First-principles data

Q: What does PBEsol (partly with r2SCAN force constants) + T-matrix and Boltzmann transport give for the point defect Rh_C in β-SiC (q = +1, no scattering by free electrons or holes) (remark: the same calculation in r2SCAN missed its lab check on dopants that give free carriers; the defect's scattering is probably a little low; may not be converged in the phonon mesh; from a small supercell, whose images affect the defect strongly)?
A: The threshold defect concentration (10% decrease in lattice thermal conductivity κ_lat, 300 K) is 4.3e+18 per cm³ and the threshold defect concentration (50% decrease in lattice thermal conductivity κ_lat, 300 K) is 5.9e+19 per cm³.